Computed values

We ran DFT-r2SCAN on B6Co13Ni10 (Fm-3m) and found that its largest atomic magnetic moment is 1.96 μB, its μ_0M_s is 0.96 T, its absolute DOS spin polarization at EF is 50 % and its energy gain of the FM state over the most stable alternative spin configuration is 41 meV per magnetic atom.
We ran r²SCAN+rVV10 on luzonite-type As4Ga3In and found that its total magnetic moment per atom is 0.00 Bohr magnetons per atom.